Crystal & Case & Method & Remark & Lower limit of the transition-state imaginary vibrational frequency [cm^-1] \\
\hline
α-cristobalite SiO2(101) at a single-silanol coverage of 4.9 groups/nm² & etch step (*O)2Si(OH)2 + H2O(g) + NH3(g) → (*O)Si(OH)3 + *OH + NH3(g) (H2O breaking the Si-O back bond, with NH3 as the proton's relay; once the site has reacted with 1 H2O), 1.63 nm² surface cell & r²SCAN+rVV10 & the saddle covers only a later part of the step; so low a frequency is only rough & 98 \\